formula  space group  case  theory  remark  result
Ca-doped BaTiO3 perovskite (2 Ca replacing Ba per 8 f.u.)  -  single SQS, zero stress, space group P4mm, pseudocubic axes a ≤ b ≤ c  GGA-PBEsol  not checked against measurements; the perovskite cell's tilts and polarity may come from its cation order  mean metal–anion–metal bridging angle between octahedra 172.1 degrees
niobium(III) nitride  P-6m2  vacancy-mediated ruthenium diffusion, replacing niobium, with a niobium-site vacancy as its partner  RPBE on r²SCAN geometries  not checked against measurements  solute–vacancy binding enthalpy at 0 K (positive when the pair is bound) 1.06 eV
a-SiO2 surface, OH coverage 4.1 nm⁻²  -  reaction O-H* + SiH2(NEt2)2 → O-SiH2(NEt2)* + HNEt2 (first ligand exchange), cell cross-section 1.45 nm² parallel to the surface  HSE06-D3(BJ)//r²SCAN+rVV10  not checked against measurements; one patch of a glass that a learned potential made; the by-product is still bonded  E(adsorbed products) − E(separated reactants), before desorption -1.22 eV; energy needed to release the adsorbed product into the gas phase -0.03 eV
clean Ru(0001) surface  -  tetrakis(dimethylamido)hafnium adsorbed on a full inhibitor layer of iodoethane (bound by EtI → C2H4* + I* + ½ H2; 2.5 per nm²), less one molecule per cell,, cell footprint 1.57 nm²  transition-state theory on optB88-vdW//r²SCAN+rVV10  not checked against measurements; the inhibitors move aside, over an unknown barrier; with estimated vibrations  log10 of the rate coefficient for molecular desorption in s⁻¹ at 150 °C 12.8
amorphous indium gallium oxide with an atomic In:Ga ratio of 2:1  -  O atom (bonded to 1 In and 2 Ga; 3.81 Å from the defect) at interstitial H (charge -1; as H on metal; nearest metals Ga at 1.5 Å, Ga at 2.6 Å, Ga at 2.9 Å, In at 2.9 Å and In at 3.3 Å)  LAK on r²SCAN geometries  such values missed their lab check; a learned potential made the glass; usually not the lowest form at this charge; includes a lasting rearrangement of the glass  nuclear quadrupole coupling constant C_Q of ¹⁷O 5.37 MHz
the gas-phase dissociative electron attachment e⁻ + TeH(CF3) → Te(CF3)⁻ + H  -  -  PBE0-D3(BJ)//ωB97X-D3(BJ)  not checked against measurements  minimum energy thermochemically required for the reaction at 0 K 0.13 eV
bare AlN (10-10) substrate  -  surface Al atom (bonded to 3 N, and to N of the adsorbate; level with the adsorbate-free surface's top heavy atom) beside intact adsorbed pyridine, 1.08 nm⁻² coverage  r²SCAN on r²SCAN+rVV10 geometries  -  ground-state q_Bader(Al) 2.40 e; net Bader charge of the core-ionized aluminum atom, core-hole charge included 2.69 e
amorphous InGaZnO4 (cooled at 270 K/ps)  -  Ga atom (neighbours O at 1.83, 1.85 and 1.86 Å; H at 1.64 Å; nearest metal Zn at 2.83 Å; 1.64 Å from the defect) at an O vacancy holding two H (charge 0; as two H on metals; the missing O was bonded to 2 In, 1 Ga and 1 Zn; nearest metals Ga at 1.8 Å, In at 2.2 Å, In at 2.3 Å, Zn at 2.3 Å and In at 3.6 Å)  HSE06 ΔSCF on r²SCAN geometries  not checked against measurements; a learned potential made the glass  ΔEB(Ga 2p) with respect to the pristine-film Ga average 0.06 eV
clean Cu(110) surface after uptake of 11.2 H atoms/nm²  -  simulation cell with a 0.72 nm² cross-section parallel to the surface  r²SCAN+rVV10  -  mean net atomic charge (Bader) before modification, surface Cu that gains 2 added H neighbors 0.00 e; q_Cu from Bader analysis, averaged over surface Cu with 2 bonded added H, after modification 0.25 e; average initial length of the Cu–Cu back bonds left unbroken by the modification, for surface Cu atoms that bond to 2 added H 2.474 angstrom; mean Cu–Cu back-bond length after modification, intact back bonds of surface Cu bonded to 2 added H 2.519 angstrom
the gas-phase dissociation Al(CH2tBu)Cl2⁻ → Al(CH2tBu)Cl + Cl⁻  -  -  ωB97M-V//ωB97X-D3(BJ)  not checked against measurements  ΔE of dissociation at 0 K 2.31 eV
SiO2/Si(001) stack (structure 2)  -  Si dangling bond (backed by three Si, a centre of the Pb family) (charge 0; spin moment 1 μB; 1.3 Å into the Si from the interface; nearest its centre are Si at 0.0 Å, Si at 2.3 Å and Si at 2.3 Å) in a stack  PBEsol on HSE06 geometries  atoms' shifts narrowly missed their lab check; one small model of the interface  defect-induced initial-state Si 2p core-level shift for one atom 0.0 Å from the defect center 0.28 eV; average initial-state Si 2p BE shift due to the defect for the 2 atoms in the lower-valued of 2 groups 2.3 Å from its center 0.03 eV; initial-state Si 2p BE shift due to the defect for the atom with the higher of 2 distinct values 2.3 Å from its center 0.07 eV; defect-induced initial-state O 1s core-level shift for one atom 3.1 Å from the defect center -0.01 eV; defect-induced O 1s XPS binding energy shift in the initial-state approximation, averaged over 2 atoms located 3.3 Å from the center of the defect 0.01 eV; defect-induced Si 2p XPS binding energy shift in the initial-state approximation, averaged over 2 atoms located 3.4 Å from the center of the defect 0.01 eV
adsorbed HCl on Si(111):CH3 with every surface Si site bearing one CH3  -  adsorbed without dissociation, 0.87/nm²  RPBE-D3//r²SCAN+rVV10  not checked against measurements  adsorption energy (negative if bound) -0.15 eV
the reaction 2 Ru(Me-amd)2(CO)2(g) + 3 SiH4(g) → Ru2Si3(s) + 6 C2H4(g) + 4 HCN(g) + 4 CO(g) + 4 H2(g) + 4 NH3(g)  -  Me-amd: N,N'-dimethylacetamidinate  ωB97M(2) with measured sublimation enthalpies and rev-vdW-DF2's formation energy of the solid  the same calculation in ωB97M-V missed its lab check  enthalpy of reaction at 298 K 5.08 eV
gallium mononitride  -  interstitial fluorine atom, charge 0, spin 1/2, about Cs symmetry, nucleus: Ga with 1 F at 1.87 Å and 3 N at 1.90 to 1.92 Å, 3.03 Å from the atom with the most spin  DD-PBE0 on HSE06 geometries  this charge is never the stable one  e²qQ/h for ⁶⁹Ga 71.1 MHz; local spin population from Voronoi analysis 0.000 electrons
free-standing (110) slab of tetragonal (P42/nmc) HfO2 with 6 cation layers  -  3.6 × 3.6 × 5.2 Å cell setting, 2×1 lateral supercell, adsorbate-free, no symmetry breaking allowed  one-shot HSE06 on r²SCAN+rVV10 orbitals and geometries  not checked against measurements; keeps its phase only while its symmetry is held; the k-mesh can miss a band edge  electron affinity (EA) based on the bulk conduction band edge, averaged over the top and bottom surfaces 2.67 eV
IrSn4  I41/acd  after r2SCAN structural relaxation  r²SCAN  -  vF (Fermi-surface average) 7.22 ×10⁵ m/s